First-principles data

HSE06 ΔSCF on r2SCAN+rVV10 geometries run on hydroxylated monoclinic HfO2(-111), with 2.3 terminal OH and 2.3 bridging OH per nm², surface Hf atom (bonded to 6 O, and to Cl of the adsorbate; 1.6 Å below the adsorbate-free surface's top heavy atom; one of 2 alike) beside reacted SOCl2 (split into ClOS (on Hf and O) and Cl (on Hf)), coverage 0.76 per nm² (remark: its lab check passed, but had no case like this; its calibration, in a metal, may not carry over; other products may be lower; less sure for a transition metal in a compound) finished: core-level Hf 4f7/2 binding energy (from the vacuum level of the adsorbate-free surface, calibrated to one measured line) = 21.51 eV